Computed values

r²SCAN gives TiNb5 (Cmmm) an unscreened Drude ħω_p of 6.35 eV, a minimum Drude plasma frequency over polarization directions of 5.89 eV, a position of the lowest plasmon resonance of 10.57 eV, a −ε′/ε″ (633 nm) of 0.27, a total solar absorptance of an opaque surface of 31 % and a light transmittance τv of a 10 nm layer of 25 %.
r2SCAN+rVV10 predicts that Na3La3PaS8 (R-3m) has a ΔE_hull of 50 meV atom⁻¹, a cohesive energy of 5.24 eV/atom, a density of 4.07 g/cc and an E_form (SOC) of -2.070 eV/atom.